DFT results

| Formula | Space group | System | observed | Functional | Remark | Result |
|---|---|---|---|---|---|---|
| In2GaNSb2 | I-4m2 | (100) surface, 6.1 Å film | - | GGA-PBEsol | doubtful: the cell's symmetry or starting geometry may have kept it from a lower structure | E_vac − E_F 4.5 eV |
| trigonal ordered In₀.₅Ga₀.₅Sb(11-20) surface | P3m1 | slab thickness = 8.9 Å | - | GGA-PBE | doubtful: it includes the strain energy of another functional's geometry | specific surface energy 0.3 J/m^2 |
| rhombohedral CuCNSe | R3m | Cl-for-Se substitution (Cl_Se), substituted fraction x = 1/8 | - | GGA-PBE | doubtful: the moment doesn't fit the electron count, so bands are partly filled on this k-mesh | total magnetization of the cell 0.635 Bohr magnetons; highest spin moment of any atom 0.076 Bohr magnetons |
| rhombohedral ordered Al₀.₅Ga₀.₅F₃ | R-3 | - | - | PET-MAD-S 1.6 (machine-learned potential) | - | modulus of rigidity (Hill average) 56.00 GPa; aggregate Young's modulus Y (VRH) 116.8 GPa; GaF₃–AlF₃ mixing energy (R-3c endmembers as reference) 4.998 meV atom⁻¹; Voigt-Reuss-Hill Poisson ratio ν_VRH 0.043; longitudinal sound velocity v_l (polycrystalline) 5.436 km s⁻¹; transverse acoustic velocity v_T in polycrystalline form 3.757 km s⁻¹ |
| Rh4SbAs | R-3m | P substituting for As, 25% P | - | GGA-PBEsol | - | mean density of states in a window of roughly ±0.4 eV centred on E_F 0.419 states/eV per atom |
| trigonal TiMoS₂Se₂ | P3m1 | - | - | r²SCAN+rVV10 | - | mean density of states in a window of roughly ±0.4 eV centred on E_F 0.203 states/eV per atom |
| orthorhombic IrCuGe₂(010) surface | Pnnm | slab thickness = 13.1 Å | - | rSCAN | - | mean density of states in a window of roughly ±0.2 eV centred on E_F 0.428 states/eV per atom |
| monoclinic tungsten diphosphide(100) surface | C2/m | slab thickness = 3.7 Å | - | GGA-PBE | - | E_vac − E_F 4.7 eV |
| monoclinic AlGa₂B₃N₆ | Cm | - | - | mBJ | - | hole eff. mass (directional harmonic avg.) 0.707 m₀ |
| orthorhombic ordered Sn₀.₅Si₀.₅O₂ | Cmmm | neutral Sn vacancy (V_Sn), pure-element reservoirs, 24-atom supercell | - | GGA-PBEsol | doubtful | formation energy 9.4 eV |
| cubic magnesium | Fm-3m | - | Mg (hex, P63/mmc): band gap = 0 eV (a metal, no gap) | GGA-PBEsol | - | calculated band gap E_g 0.0 eV |
| L10 PdZn(101) surface | P4/mmm | slab thickness = 8.9 Å | - | r²SCAN | - | calculated band gap E_g 0.0 eV |